DFT results

| Formula | Space group | Case | Method | Surface energy [J/m²] |
|---|---|---|---|---|
| Li2In5 | P4/mbm | (310) surface | r²SCAN | 0.49 |